Simulation summary

| formula | space group | case | theory | remark | result |
|---|---|---|---|---|---|
| Hf₂ZrC₃ | Immm | (001) face, 19.5-Å-thick slab | DFT-PBE | - | density of states N(E) averaged over approximately EF ± 0.2 eV 0.281 states/eV per atom |
| alpha-molybdenum disilicide | - | (001) face, 15.7-Å-thick slab | DFT (LDA) | - | density of states N(E) averaged over approximately EF ± 0.2 eV 0.258 states/eV per atom |
| Ti₃MoCo₂ | Fmm2 | (110) face, 6.4-Å-thick slab | DFT (LDA) | - | density of states N(E) averaged over approximately EF ± 0.2 eV 1.268 states/eV per atom |
| Si₂CGe | R3m | (11-20) face, 5.1-Å-thick slab | PBE+D3(BJ) | - | density of states N(E) averaged over approximately EF ± 0.2 eV 0.293 states/eV per atom |
| Fe2PtNi | Pmmm | (110) surface, 8.5 Å film | DFT-PBEsol | - | density of states N(E) averaged over approximately EF ± 0.2 eV 0.882 states/eV per atom; degree of spin polarisation around EF -57.79 %; largest atomic spin magnetic moment 2.861 μB |
| NbC (niobium carbide) | P6₃/mmc | (11-20) face, 6.2-Å-thick slab | DFT-r2SCAN | - | density of states N(E) averaged over approximately EF ± 0.2 eV 0.415 states/eV per atom |
| ZnSiPAs | R3m | (11-20) face, 5.7-Å-thick slab | WC | - | density of states N(E) averaged over approximately EF ± 0.2 eV 0.324 states/eV per atom |
| WMo₂ | P-3m1 | (10-10) face, 3.8-Å-thick slab | DFT-PBE | - | density of states N(E) averaged over approximately EF ± 0.2 eV 1.054 states/eV per atom |
| Cu | Fm-3m | (111) surface, 22.6 Å film | PW91 | - | density of states N(E) averaged over approximately EF ± 0.2 eV 0.312 states/eV per atom |
| CoPtAl₂ | P4/mmm | (110) face, 4.2-Å-thick slab | DFT (LDA) | - | density of states N(E) averaged over approximately EF ± 0.2 eV 0.653 states/eV per atom; largest atomic spin magnetic moment 0.000 μB |
| Cr2Tl | I4/mmm | (100) surface, 4.5 Å film | DFT-PBEsol | doubtful | density of states N(E) averaged over approximately EF ± 0.2 eV 0.965 states/eV per atom |
| MnFe₂Ni₃ | P2/m | - | DFT-PBEsol | - | density of states N(E) averaged over approximately EF ± 0.2 eV 1.013 states/eV per atom; degree of spin polarisation around EF 20.79 %; largest atomic spin magnetic moment 2.451 μB |
| MoC | P63/mmc | - | rVV10 | - | density of states N(E) averaged over approximately EF ± 0.2 eV 0.389 states/eV per atom |
| Ta₂NbSi₆ | C222 | - | DFT-PBE | - | density of states N(E) averaged over approximately EF ± 0.2 eV 0.370 states/eV per atom |
| CoFe | R-3m | (11-20) face, 5.1-Å-thick slab | DFT-PBE | - | density of states N(E) averaged over approximately EF ± 0.2 eV 1.177 states/eV per atom; degree of spin polarisation around EF -69.29 %; largest atomic spin magnetic moment 2.928 μB |
| rock-salt ZrC | Fm-3m | (001) surface, 14.0 Å film | DFT-r2SCAN | - | density of states N(E) averaged over approximately EF ± 0.2 eV 0.147 states/eV per atom |